Computed values

Task: estimate the DFT-LDA result for MoN (P-62m).
Answer: density of states within about 0.2 eV of the Fermi level 0.814 states/eV per atom

Task: estimate the LDA (VWN) result for Heusler Ni2MnSn (Fm-3m).
Answer: magnetic moment 0.99 μB per atom
As measured, it has a saturation moment per atom of 1.05 μB (L21, spontaneous magnetisation at 4.2 or 5 K).

Task: estimate the MACE-MPA-0 (machine-learned potential) result for B₆N₅P (Cm, monoclinic).
Answer: elastic Debye temperature 1296 K

Q: What does PET-OMat-S (machine-learned potential) give for HfO₄Sn (P4/mmm, tetragonal)?
A: The volume is 11.1 Å³ per atom.